Simulation summary

HSE06 run on gallium sesquiselenide (P31) finished: formation enthalpy = -0.70 eV per atom; vs expt.: Ga2Se3 (cubic, F-43m): formation enthalpy = -408.8 kJ/mol (298 K)
r2SCAN+U run on chromous fluoride (P42/mnm) finished: maximum on-site magnetic moment = 3.16 Bohr magnetons, magnetization = 1.12 T, lowest energy among non-FM spin configurations, referenced to FM = 3 meV per magnetic atom; vs expt.: CrF2 (distorted rutile, P21/c): ordered moment = 4 μB (for Cr)